DFT results

According to r2SCAN meta-GGA, the 24 Zn atoms in InGaZnO4 quenched into the amorphous state at 270 K ps⁻¹ (defect-free, melt-quenched sample 3) (remark: such values missed their lab check; a learned potential made the glass) has an overall mean magnitude of the ⁶⁷Zn NMR quadrupolar coupling C_Q of 22.9 MHz, a mean zinc-67 quadrupolar coupling magnitude C_Q for the 18 atoms with 4 oxygen nearest neighbours of 21.5 MHz and a mean zinc-67 quadrupolar coupling magnitude C_Q for the 5 atoms with 5 oxygen nearest neighbours of 22.8 MHz.